Formula & Space group & Case & Theory & Binding energy of one added He atom [eV] & Volume that one added He atom takes up [Å³] & Change of the cell's net moment with one He atom added [μB] \\
\hline
Na3GaO2(O2) & P-1 & interstitial He & r²SCAN & -0.22 & 1.5 & 0.00 \\